DFT results

According to r2SCAN+D3(BJ)-ATM, C13H10N4O5 (C2) ((010) in-plane biaxial strain of +3%) (remark: doubtful) has a directionally averaged hole effective mass (harmonic mean) of 5.476 mₑ. At the r2SCAN+D3(BJ) level, C7H5Br2NO2 (P-1) (ε_[010] = -1%, uniaxial) shows a directionally averaged hole effective mass (harmonic mean) of 2.796 mₑ, a strain-induced change in total energy of 0.137 meV per atom and a tension-positive uniaxial stress of -0.349 GPa. According to AM05, Mg2BaO3 (Immm) has a directionally averaged hole effective mass (harmonic mean) of 0.889 mₑ. At the r2SCAN+D3(BJ) level, ordered Sn1.5SiGe0.5N4 (Cm) shows a directionally averaged hole effective mass (harmonic mean) of 0.707 mₑ. According to r2SCAN meta-GGA, AlCdBr5 (Immm) (remark: doubtful) has a directionally averaged hole effective mass (harmonic mean) of 1.546 mₑ. At the MS1 level, polar orthorhombic zirconium(IV) oxide ((010) in-plane biaxial strain of +3%) shows a directionally averaged hole effective mass (harmonic mean) of 2.607 mₑ. According to r2SCAN+D3(BJ), carbon diselenide (P4_2/mnm) (2 GPa) (remark: doubtful) has a directionally averaged hole effective mass (harmonic mean) of 0.603 mₑ. According to AM05, FeSbTe (P2_1/c) has a directionally averaged hole effective mass (harmonic mean) of 0.860 mₑ. According to mBEEF, C30H12S4 (P-1) (remark: doubtful) has a directionally averaged hole effective mass (harmonic mean) of 7.424 mₑ. According to OFR2, Cu2HgSiS4 (I-42m) (at 2 GPa) has a directionally averaged hole effective mass (harmonic mean) of 0.389 mₑ. According to SG4, BaLa2SnO6 (R-3) has a directionally averaged hole effective mass (harmonic mean) of 1.124 mₑ, a Voigt–Reuss–Hill shear modulus of 39.52 GPa, an E_Hill of 103.2 GPa, a single-crystal elastic constant C11 of 187.8 GPa and a single-crystal elastic constant C12 of 92.94 GPa. At the GLLB-SC level, BiLiBa (P6_3/mmc) (+3.6% [0001]/[1-100] shear strain) shows a directionally averaged hole effective mass (harmonic mean) of 0.201 mₑ. According to r2SCAN+D3(BJ), PdTi2S6 (P-1) (remark: doubtful) has a directionally averaged hole effective mass (harmonic mean) of 1.082 mₑ. According to DFT (PBEsol), MgZn4S3Se2 (I-4m2) has a directionally averaged hole effective mass (harmonic mean) of 0.381 mₑ, a Voigt–Reuss–Hill shear modulus of 26.95 GPa, an E_Hill of 71.47 GPa, a single-crystal elastic constant C11 of 115.2 GPa and a single-crystal elastic constant C12 of 32.70 GPa. At the TASK level, Rb2Sn2SbBi (P3m1) shows a directionally averaged hole effective mass (harmonic mean) of 0.414 mₑ. According to r2SCAN meta-GGA, 1T-platinum disulphide has a directionally averaged hole effective mass (harmonic mean) of 0.560 mₑ. At the DFT (PBEsol) level, BiAuO2 (P6_3/mmc) shows a directionally averaged hole effective mass (harmonic mean) of 1.489 mₑ, a Voigt–Reuss–Hill shear modulus of 13.90 GPa, an E_Hill of 39.96 GPa, a single-crystal elastic constant C11 of 129.1 GPa and a single-crystal elastic constant C12 of 70.72 GPa. According to r2SCAN meta-GGA, Mg2CdZnO4 (P3m1) (-1.2% biaxial strain in the (0001) plane) has a directionally averaged hole effective mass (harmonic mean) of 1.127 mₑ, a strain-induced change in total energy of 1.962 meV per atom and an average in-plane stress (tensile positive) of -2.087 GPa. At the optB88-vdW level, Ta2MoO8 (Cmm2) shows a directionally averaged hole effective mass (harmonic mean) of 2.287 mₑ. At the r2SCAN+D3(BJ) level, C14H10In2Cl4O4 (P-1) (remark: doubtful) shows a directionally averaged hole effective mass (harmonic mean) of 4.640 mₑ. According to DFT (PBEsol), LuY2La3O9 (P3m1) (remark: doubtful) has a directionally averaged hole effective mass (harmonic mean) of 4.161 mₑ. At the optB88-vdW level, ReVMo2S8 (Imm2) ((010) in-plane biaxial strain of -2.4%) shows a directionally averaged hole effective mass (harmonic mean) of 1.058 mₑ. According to HSE06 hybrid DFT, Ga2MgSe2S2 (C2) (remark: doubtful) has a directionally averaged hole effective mass (harmonic mean) of 0.607 mₑ. At the rVV10 level, C14H4Se12 (P21) (on the lattice of C14H4S12) shows a directionally averaged hole effective mass (harmonic mean) of 0.870 mₑ.